OsSbTe in P21/c, holes / HSE06 + spin-orbit coupling / thermoelectric power at 300 K and a carrier density of 1e+18 cm⁻³ 582 μV K⁻¹ / thermoelectric power at 300 K and a carrier density of 1e+19 cm⁻³ 385 μV K⁻¹ / thermoelectric power at 300 K and a carrier density of 1e+20 cm⁻³ 203 μV K⁻¹ / thermoelectric power at 300 K and a carrier density of 1e+21 cm⁻³ 89 μV K⁻¹
CaAgVO$_{4}$ in Pnma, No. 62, holes / HSE06 + spin-orbit coupling / thermoelectric power at 300 K and a carrier density of 1e+18 cm⁻³ 687 μV K⁻¹ / thermoelectric power at 300 K and a carrier density of 1e+19 cm⁻³ 489 μV K⁻¹ / thermoelectric power at 300 K and a carrier density of 1e+20 cm⁻³ 297 μV K⁻¹ / thermoelectric power at 300 K and a carrier density of 1e+21 cm⁻³ 134 μV K⁻¹
LaSeF in P6$_{3}$/mmc, No. 194, electrons / HSE06 + spin-orbit coupling / thermoelectric power at 300 K and a carrier density of 1e+18 cm⁻³ -364 μV K⁻¹ / thermoelectric power at 300 K and a carrier density of 1e+19 cm⁻³ -177 μV K⁻¹ / thermoelectric power at 300 K and a carrier density of 1e+20 cm⁻³ -53 μV K⁻¹
HfSnO$_{4}$ in I4$_{1}$md, No. 109, electrons / HSE06 + spin-orbit coupling / thermoelectric power at 300 K and a carrier density of 1e+18 cm⁻³ -358 μV K⁻¹ / thermoelectric power at 300 K and a carrier density of 1e+19 cm⁻³ -172 μV K⁻¹ / thermoelectric power at 300 K and a carrier density of 1e+20 cm⁻³ -49 μV K⁻¹